{"formula": "Ag4F2Se", "sg": "I4/mmm, tetragonal", "xc": "rev-vdW-DF2", "calculated lowest direct bandgap [eV]": 1.830}
{"formula": "TaMoCo10", "sg": "R-3", "xc": "r2SCAN-L", "magnetic moment [μB per atom]": 0.9}
{"formula": "Hg4MgS2Se4Zn", "sg": "Cm, monoclinic", "xc": "hybrid DFT (HSE06)", "calculated Eg [eV]": 1.0}
{"formula": "Ag4Au5Sb", "sg": "P3m1, trigonal", "case": "under 16 GPa pressure", "xc": "SOGGA", "electronic DOS in a window of about ±0.2 eV centered on the Fermi energy [states/eV per atom]": 0.262}
{"formula": "hexagonal perovskite BaNiO3", "case": "biaxially strained by +1% in the (11-20) plane", "xc": "DFT (PBEsol)", "remark": "doubtful: the result may have an error that comes from the set-up or the analysis", "CBM effective mass [m_0]": 1.32}
{"formula": "SbTaZr2", "sg": "P4/mmm, tetragonal", "xc": "optB88-vdW", "electronic DOS in a window of about ±0.2 eV centered on the Fermi energy [states/eV per atom]": 0.593, "Fermi velocity averaged over the Fermi surface [10⁵ m/s]": 4.077}
{"formula": "HgPbSe2", "sg": "P-4m2", "xc": "PET-OMat-S (machine-learned potential)", "atomic volume [Å3/atom]": 36}
{"formula": "Al4AsGa3P6", "sg": "R3m, rhombohedral", "case": "+3.6% (0001) biaxial strain, out-of-plane dimension fixed", "xc": "MACE-MPA-0 (machine-learned potential)", "E_strained − E_unstrained [meV/atom]": 34.08, "half-trace of the in-plane stress tensor (compression negative) [GPa]": 6.637}
{"formula": "RbCdInI4Br2", "sg": "C2", "case": "+0.75% biaxial strain in the (001) plane", "xc": "DFT (PBEsol)", "E_strained − E_unstrained [meV/atom]": 0.301, "half-trace of the in-plane stress tensor (compression negative) [GPa]": 0.175}
{"formula": "MoSe6Ta3Te2", "sg": "Pmm2, orthorhombic", "xc": "rev-vdW-DF2", "atomic volume [Å3/atom]": 23}
{"formula": "Ca2IrGaO6", "sg": "C2/m", "case": "+0.75% biaxial strain in the (010) plane", "xc": "MACE-MPA-0 (machine-learned potential)", "E_strained − E_unstrained [meV/atom]": 1.025, "half-trace of the in-plane stress tensor (compression negative) [GPa]": 1.860}
{"formula": "BaBiO6P", "sg": "P312, trigonal", "xc": "hybrid DFT (HSE06)", "atomic volume [Å3/atom]": 14}
{"formula": "BaO3Ru", "sg": "P21/m, monoclinic", "case": "in the SrRuO3 lattice", "xc": "HSEsol", "calculated lowest direct bandgap [eV]": 1.483, "G_VRH [GPa]": 80.89, "VRH Young's modulus [GPa]": 215.9, "Poisson's ratio (Voigt–Reuss–Hill average)": 0.334, "longitudinal sound speed in the polycrystalline material [km s⁻¹]": 6.423, "transverse sound velocity vt of the polycrystalline aggregate [km s⁻¹]": 3.203}
{"formula": "AsBiLu4Sb2", "sg": "P2/m, monoclinic", "xc": "MS-B86bl", "calculated Eg [eV]": 0.0}
{"formula": "CdNRhSr2", "sg": "P4/mmm, tetragonal", "case": "[001] axis strained uniaxially by -2%", "xc": "SevenNet-l3i5 (machine-learned potential)", "atomic volume [Å3/atom]": 24}
{"formula": "Nb4Ni3Ir5", "sg": "Pm", "xc": "DFT (r2SCAN)", "average distance from the Ir site to its 6 nearest neighbors [Å]": 2.544}